First-principles data

formula; case; functional; remark; quadrupole coupling C_Q of ¹¹⁵In [MHz]
low-density non-crystalline InGaZnO4 (mass density 4.75 g/cm³); "In atom (bonded to 6 O; 3.84 Å from the defect) at an O vacancy (charge 0; the missing O was bonded to 2 Ga and 1 Zn; nearest metals Zn at 1.3 Å, Ga at 1.6 Å, Ga at 1.7 Å, Ga at 3.5 Å and In at 3.8 Å)"; HSE06 on r2SCAN geometries; "such values missed their lab check, which had only other elements; a learned potential made the glass; the sign means little, as η is near 1"; 247